DFT results

Formula & Case & Theory & Remark & Result \\
\hline
otherwise H-passivated Si(110) surface & reaction Si3H8(g) → SiH(SiH3)2* + H* (dissociative adsorption) at two bonded surface atoms (bare Si and bare Si), 1.25 nm² slab cell & transition-state theory on HSE06-D3(BJ)//r2SCAN+rVV10 & r2SCAN+rVV10 missed its lab check on barriers & log10 of the rate constant in s⁻¹ from the adsorbed state at 800 °C 11.0; log10 of the rate constant in s⁻¹ from the adsorbed state at 1000 °C 11.2 \\
α-cristobalite SiO$_2$(101) with 4.9 single Si-OH groups per nm² & reaction O-Ta(NMe2)4* + H2O → O-Ta(NMe2)3(OH)* + HNMe2 (co-reactant's ligand exchange; following O-H* + Ta(NMe2)5 → O-Ta(NMe2)4* + HNMe2; the grafted Ta is bonded to one O of the surface), 1.63 nm² slab cell & transition-state theory on RPBE//r2SCAN+rVV10 & r2SCAN+rVV10 missed its lab check on barriers & log10 of the rate constant in s⁻¹ from the adsorbed state at 300 °C 7.6; log10 of the rate constant in s⁻¹ from the adsorbed state at 400 °C 8.3 \\
Si$_{0.5}$Ge$_{0.5}$(100)(2×1) with one Cl per dimer atom & etch step (*Ge)2GeCl2 → the surface without it + GeCl2(g) (GeCl2 leaving; once the site has reacted with 1 Cl2), at a site where one Ge atom starts bonded to Cl at 2.14, Cl at 2.25, Ge at 2.43, Ge at 2.53 Å, 1.22 nm² cell & transition-state theory on HSE06-D3(BJ)//r2SCAN+rVV10 & r2SCAN+rVV10 missed its lab check on barriers; a lower path may exist; includes the strain of a crowded layer; one random arrangement of the alloy & log₁₀ k at 25 °C (k in s⁻¹, from the initial state) -1.9; log₁₀ k at 250 °C (k in s⁻¹, from the initial state) 4.9; log₁₀ k at 600 °C (k in s⁻¹, from the initial state) 8.4 \\